orthorhombic Hf$_{0.5}$Zr$_{0.5}$O$_2$ capacitor with TiN(111) electrodes and an excess of 5.6 oxygen atoms per nm², Ti vacancy (2.3 Å into the electrode from the electrode's outer plane that the polarization points towards; nearest its centre are N at 2.2 Å, N at 2.2 Å and N at 2.2 Å) in a stack by PBEsol on r2SCAN geometries (remark: atoms' shifts narrowly missed their lab check; one small model of the interface; the oxide has a head-to-head domain wall) -> initial-state Ti 2p binding-energy shift caused by the defect (mean over 4 atoms 3.0 Å from the defect's centre) 0.04 eV
monoclinic HfO2(001) between TiN(111) electrodes, interstitial N (1.4 Å outside the electrode's outer plane; nearest its centre are N at 0.0 Å, Ti at 2.1 Å and Hf at 2.1 Å) in a stack by PBEsol on r2SCAN geometries (remark: atoms' shifts narrowly missed their lab check; one small model of the interface) -> initial-state Ti 2p binding-energy shift caused by the defect (one atom 2.1 Å from the defect's centre) 0.13 eV, initial-state Hf 4f binding-energy shift caused by the defect (one atom 2.1 Å from the defect's centre) 0.12 eV, initial-state Hf 4f binding-energy shift caused by the defect (one atom 2.2 Å from the defect's centre) 0.10 eV, initial-state Ti 2p binding-energy shift caused by the defect (one atom 2.2 Å from the defect's centre) 0.14 eV, initial-state Ti 2p binding-energy shift caused by the defect (one atom 2.3 Å from the defect's centre) 0.17 eV, initial-state O 1s binding-energy shift caused by the defect (one atom 2.7 Å from the defect's centre) -0.18 eV